formula & space group & case & theory & remark & result \\
\hline
Au2AgZn & P4/mmm & at 9 GPa & r²SCAN & - & mean density of states in a window of roughly ±0.2 eV centred on E$_F$ 0.247 states/eV per atom; average electron speed at the Fermi level 11.31 10⁵ m/s \\
Li2Zn3 & P-3m1 & - & SOGGA & - & mean density of states in a window of roughly ±0.2 eV centred on E$_F$ 0.378 states/eV per atom \\
CdY2Ag & Fm-3m & - & GGA-PBEsol & - & mean density of states in a window of roughly ±0.2 eV centred on E$_F$ 0.944 states/eV per atom; average electron speed at the Fermi level 3.407 10⁵ m/s \\
intermetallic LaYCu$_2$ & Amm2 & - & HISS & - & mean density of states in a window of roughly ±0.2 eV centred on E$_F$ 0.691 states/eV per atom; average electron speed at the Fermi level 3.411 10⁵ m/s \\
D022 VNi3 & I4/mmm & +0.75% biaxial strain in the (001) plane & TM & - & mean density of states in a window of roughly ±0.2 eV centred on E$_F$ 0.638 states/eV per atom; average electron speed at the Fermi level 2.762 10⁵ m/s; strain energy 1.176 meV/atom; average in-plane stress (tensile positive) 2.488 GPa \\
zirconium hafnium carbide ZrHf$_2$C$_2$ & Immm & - & GGA-PBEsol & - & mean density of states in a window of roughly ±0.2 eV centred on E$_F$ 0.454 states/eV per atom; Hill-averaged shear modulus G$_H$ 123.2 GPa; isotropic Young's modulus in the Voigt–Reuss–Hill (VRH) scheme 300.7 GPa; free-carrier plasma energy averaged over all directions 4.172 eV; product of resistivity and electron mean free path, averaged over directions 14.04 10⁻¹⁶ Ω m²; ν (Hill average) 0.220 \\
intermetallic Mg$_3$PdZn$_2$ & P4/mmm & - & r2SCAN+D3(BJ)+SOC & - & mean density of states in a window of roughly ±0.2 eV centred on E$_F$ 0.258 states/eV per atom \\
Ge1 Mo1 Si1 & I4mm & - & rev-vdW-DF2 & - & mean density of states in a window of roughly ±0.2 eV centred on E$_F$ 0.150 states/eV per atom; average electron speed at the Fermi level 4.242 10⁵ m/s \\
intermetallic Cu$_2$Sn & P4/nmm & - & r²SCAN & - & mean density of states in a window of roughly ±0.2 eV centred on E$_F$ 0.308 states/eV per atom; free-carrier plasma energy averaged over all directions 8.245 eV; in-plane Drude plasma frequency 8.546 eV; free-carrier plasma energy in the c direction 7.609 eV; product of resistivity and electron mean free path, averaged over directions 8.304 10⁻¹⁶ Ω m²; basal-plane ρλ 7.784 10⁻¹⁶ Ω m² \\
InGaBi2 & I-42d & - & r²SCAN & - & mean density of states in a window of roughly ±0.2 eV centred on E$_F$ 0.046 states/eV per atom \\
scandium hafnium oxide Sc$_2$HfO & P6$_3$/mmc & - & PBEsol+U & - & mean density of states in a window of roughly ±0.2 eV centred on E$_F$ 0.782 states/eV per atom \\
barium lanthanum ruthenium germanide BaLaRu$_2$Ge$_2$ & P4mm & - & vdW-DF-C09 & - & mean density of states in a window of roughly ±0.2 eV centred on E$_F$ 0.725 states/eV per atom \\
calcium copper fluoride CaCuF$_6$ & R-3 & biaxially strained by +1.6% in the (0001) plane & LDA & doubtful: the average over energy may be far from the value at the Fermi level itself, and can even change the other way & mean density of states in a window of roughly ±0.2 eV centred on E$_F$ 0.663 states/eV per atom \\
barium platinum antimonide BaPtSb & P-6m2 & - & HSEsol+SOC & - & mean density of states in a window of roughly ±0.2 eV centred on E$_F$ 0.573 states/eV per atom; average electron speed at the Fermi level 5.210 10⁵ m/s \\
intermetallic Ta$_4$Pt & R-3m & - & r2SCAN+SOC & - & mean density of states in a window of roughly ±0.2 eV centred on E$_F$ 0.944 states/eV per atom \\
titanium rhodium nitride Ti$_2$RhN & R-3m & - & BEEF-vdW & - & mean density of states in a window of roughly ±0.2 eV centred on E$_F$ 0.849 states/eV per atom; average electron speed at the Fermi level 2.815 10⁵ m/s; free-carrier plasma energy averaged over all directions 4.291 eV; in-plane Drude plasma frequency 4.778 eV; free-carrier plasma energy in the c direction 3.093 eV; product of resistivity and electron mean free path, averaged over directions 8.591 10⁻¹⁶ Ω m² \\
intermetallic Zr$_2$Nb & I4/mmm & - & BEEF-vdW & - & mean density of states in a window of roughly ±0.2 eV centred on E$_F$ 1.735 states/eV per atom; average electron speed at the Fermi level 3.303 10⁵ m/s; free-carrier plasma energy averaged over all directions 5.679 eV; in-plane Drude plasma frequency 6.213 eV; free-carrier plasma energy in the c direction 4.422 eV; product of resistivity and electron mean free path, averaged over directions 6.330 10⁻¹⁶ Ω m² \\
manganese aluminum hydride MnAlH$_6$ & R-3 & - & PBEsol+SOC & - & mean density of states in a window of roughly ±0.2 eV centred on E$_F$ 0.436 states/eV per atom; largest on-site spin moment 2.146 Bohr magnetons; largest orbital moment magnitude on any atom 0.058 Bohr magnetons \\
intermetallic CuZn$_6$ & Fm-3m & - & GGA-PBEsol & - & mean density of states in a window of roughly ±0.2 eV centred on E$_F$ 0.308 states/eV per atom \\
C1 Si3 & P-4m2 & - & GGA-PBEsol & - & mean density of states in a window of roughly ±0.2 eV centred on E$_F$ 0.157 states/eV per atom; average electron speed at the Fermi level 4.065 10⁵ m/s \\
intermetallic TaPd$_2$ & Immm & biaxially strained by +1.2% in the (001) plane & r²SCAN & doubtful: the average over energy may be far from the value at the Fermi level itself, and can even change the other way & mean density of states in a window of roughly ±0.2 eV centred on E$_F$ 0.568 states/eV per atom \\
intermetallic YNi$_3$Au$_2$ & P6/mmm & - & BEEF-vdW & - & mean density of states in a window of roughly ±0.2 eV centred on E$_F$ 0.888 states/eV per atom \\
intermetallic Lu$_2$RhNi$_3$ & R-3m & - & r2SCAN-L & - & mean density of states in a window of roughly ±0.2 eV centred on E$_F$ 0.898 states/eV per atom \\
ZrTa3Ge2 & Fmm2 & - & GGA-PBEsol & - & mean density of states in a window of roughly ±0.2 eV centred on E$_F$ 0.565 states/eV per atom; Hill-averaged shear modulus G$_H$ 109.4 GPa; isotropic Young's modulus in the Voigt–Reuss–Hill (VRH) scheme 275.6 GPa; free-carrier plasma energy averaged over all directions 3.732 eV; product of resistivity and electron mean free path, averaged over directions 15.18 10⁻¹⁶ Ω m²; ν (Hill average) 0.260 \\